Simulation summary

| Compound | Space group | Case | Method | Remark | Result | lab value |
|---|---|---|---|---|---|---|
| HfPdPtSi₂Zr | Pmc2₁, #26 | ε_biax = +1.6% in the (010) plane | PBE0 | - | computed electronic band gap 0.00 eV | - |
| LaBrCl2 | Pm | +3% uniaxial strain along [100], other dimensions held | PBEsol | - | energy difference ΔE with respect to the unstrained lattice 3.336 meV per atom; uniaxial tensile stress (negative in compression) 1.269 GPa | - |
| beta-carborundum | - | - | MS2 | doubtful: it includes the strain energy of another functional's geometry | ΔE_f -0.28 eV atom⁻¹ | formation enthalpy = -62.7 kJ/mol (3C, 298 K) |
| AlGaO₃ | R32, #155 | - | revPBE | doubtful | hole conductivity effective mass (directional harmonic mean) 1.527 mₑ | - |
| ordered CdS₀.₂₅Te₀.₇₅ | Pmm2, #25 | - | r2SCAN | - | Hill shear modulus 14.88 GPa; Young's modulus (Voigt–Reuss–Hill average) 40.16 GPa; polycrystalline Poisson's ratio ν (Hill average) 0.349; longitudinal acoustic velocity (polycrystalline average) 3.410 km s⁻¹; transverse wave speed c_T in a polycrystalline solid 1.643 km s⁻¹ | - |
| Pt₃S₅Se | - | nanosheet, strained +2.25% along both in-plane axes | PBEsol | - | mean distance to the closest neighbouring atom 2.407 Å; thickness between the outermost atoms 2.479 Å; min. Se–1NN distance 2.496 Å; maximum distance from Se to its first-shell neighbors 2.496 Å | - |
| hexagonal boron nitride | - | +2.4% uniaxial strain parallel to [11-20] | rev-vdW-DF2 | - | average electron effective mass 0.52 mₑ | - |
| In2NAs | P3m1 | - | PBEsol | - | volume 21.3 Å³/atom | - |